crystal & case & functional & remark & result \\
\hline
amorphous multicomponent oxide with In, Ga and Zn cations in a mole ratio of 1:4:1 & O atom (bonded to 1 In, 1 Ga and 1 Zn; 3.29 Å from the defect) at interstitial H (charge -1; as H on metal; nearest metals Zn at 1.7 Å, Zn at 1.7 Å, Ga at 2.6 Å, Ga at 3.1 Å and In at 3.3 Å) & r2SCAN meta-GGA & such values missed their lab check; a learned potential made the glass; usually not the lowest form at this charge & quadrupole coupling C_Q of ¹⁷O 3.67 MHz; field-gradient asymmetry η 0.48 \\
amorphous Ga-Zn mixed oxide with a molar Ga-to-Zn ratio of 2:1 & O atom (bonded to 2 Ga at 1.80 to 1.82 Å), non-defective cell, melt-quench realization 8 & HSE06 on r2SCAN geometries & such values missed their lab check; a learned potential made the glass & quadrupole coupling C_Q of ¹⁷O 5.19 MHz \\
amorphous In-Ga mixed oxide with a molar In-to-Ga ratio of 1:2 & O atom (bonded to 1 In and 2 Ga at 1.82 to 2.33 Å), non-defective cell, melt-quench realization 8 & HSE06 on r2SCAN geometries & such values missed their lab check; a learned potential made the glass & quadrupole coupling C_Q of ¹⁷O 6.25 MHz \\
amorphous In-Ga mixed oxide with a molar In-to-Ga ratio of 2:1 & O atom (bonded to 1 In and 2 Ga; 3.43 Å from the defect) at an O vacancy holding two H (charge +2; as one H on metal and a hydroxyl; the missing O was bonded to 2 In and 2 Ga; nearest metals Ga at 1.8 Å, Ga at 1.9 Å, In at 2.7 Å, In at 3.2 Å and Ga at 3.5 Å) & LAK on r2SCAN geometries & such values missed their lab check; a learned potential made the glass; includes a lasting rearrangement of the glass & quadrupole coupling C_Q of ¹⁷O 5.09 MHz \\
amorphous multicomponent oxide with In, Ga and Zn cations in a mole ratio of 1:3:2 & O atom (bonded to 1 In, 1 Ga and 2 Zn; 3.66 Å from the defect) at an O vacancy holding one H (charge +1; as H on metal; the missing O was bonded to 1 Ga and 3 Zn; nearest metals Zn at 1.9 Å, Zn at 1.9 Å, Ga at 2.4 Å, Zn at 3.0 Å and Ga at 3.4 Å) & HSE06 on r2SCAN geometries & such values missed their lab check; a learned potential made the glass & quadrupole coupling C_Q of ¹⁷O 1.39 MHz \\
amorphous multicomponent oxide with In, Ga and Zn cations in a mole ratio of 3:1:1 & O atom (bonded to 3 In and 1 Zn; 2.94 Å from the defect) at an O vacancy holding one H (charge -1; as H on metal; the missing O was bonded to 2 In and 2 Zn; nearest metals Zn at 1.9 Å, In at 2.2 Å, In at 2.3 Å, Zn at 2.3 Å and Zn at 3.0 Å) & LAK on r2SCAN geometries & such values missed their lab check; a learned potential made the glass; it may ionize in a larger cell; metals trap two of the electrons, and in HSE06 such forms are almost never as stable as charge +1 & quadrupole coupling C_Q of ¹⁷O -2.15 MHz \\
amorphous In-Ga oxide (In:Ga = 1:5) & O atom (bonded to 3 Ga at 1.81 to 1.99 Å), defect-free, quenched sample 4 & HSE06 on r2SCAN geometries & such values missed their lab check; a learned potential made the glass; the sign means little, as η is near 1 & quadrupole coupling C_Q of ¹⁷O 5.71 MHz \\
amorphous multicomponent oxide with In, Ga and Zn cations in a mole ratio of 2:3:1 & O atom (bonded to 2 Ga and 1 Zn; 3.22 Å from the defect) at interstitial H (charge +1; as a hydroxyl; nearest metals Ga at 2.6 Å, In at 2.7 Å, In at 2.7 Å, Zn at 3.2 Å and Ga at 3.2 Å) & r2SCAN meta-GGA & such values missed their lab check; a learned potential made the glass; includes a lasting rearrangement of the glass & quadrupole coupling C_Q of ¹⁷O 5.20 MHz; field-gradient asymmetry η 0.48 \\
amorphous In-Ga-Zn oxide (In:Ga:Zn = 1:3:6) & O atom (bonded to 2 Ga and 1 Zn; to 2 Ga and 2 Zn without the defect; 2.47 Å from the defect) at an O vacancy (charge 0; the missing O was bonded to 1 Ga and 3 Zn; nearest metals Ga at 1.6 Å, Zn at 1.6 Å, Zn at 2.1 Å, Zn at 2.4 Å and Ga at 3.4 Å) & LAK on r2SCAN geometries & such values missed their lab check; a learned potential made the glass; the sign means little, as η is near 1 & quadrupole coupling C_Q of ¹⁷O -3.21 MHz \\
amorphous Ga-Zn oxide (Ga:Zn = 1:2) & O atom (bonded to 3 Zn; 3.20 Å from the defect) at an O vacancy holding one H (charge -1; as H on metal; the missing O was bonded to 1 Ga and 3 Zn; nearest metals Zn at 1.7 Å, Ga at 1.9 Å, Zn at 1.9 Å, Zn at 2.0 Å and Zn at 3.5 Å) & LAK on r2SCAN geometries & such values missed their lab check; a learned potential made the glass; it may ionize in a larger cell; metals trap two of the electrons, and in HSE06 such forms are almost never as stable as charge +1 & quadrupole coupling C_Q of ¹⁷O 4.04 MHz \\
amorphous In-Zn mixed oxide with a molar In-to-Zn ratio of 2:1 & O atom (bonded to 4 In; 2.88 Å from the defect) at an O vacancy holding one H (charge -1; as H on metal; the missing O was bonded to 2 In and 2 Zn; nearest metals Zn at 1.8 Å, In at 1.8 Å, Zn at 2.3 Å, In at 2.3 Å and Zn at 3.3 Å) & r2SCAN meta-GGA & such values missed their lab check; a learned potential made the glass; the structure isn't a minimum in HSE06; it may ionize in a larger cell; metals trap two of the electrons, and in HSE06 such forms are almost never as stable as charge +1 & quadrupole coupling C_Q of ¹⁷O 2.38 MHz; field-gradient asymmetry η 0.22 \\
amorphous Ga-Zn mixed oxide with a molar Ga-to-Zn ratio of 5:1 & O atom (bonded to 3 Ga; 2.37 Å from the defect) at interstitial H (charge +1; as a hydroxyl; nearest metals Ga at 2.4 Å, Ga at 2.5 Å, Ga at 2.9 Å, Ga at 3.0 Å and Ga at 3.0 Å) & HSE06 on r2SCAN geometries & such values missed their lab check; a learned potential made the glass & quadrupole coupling C_Q of ¹⁷O 3.47 MHz \\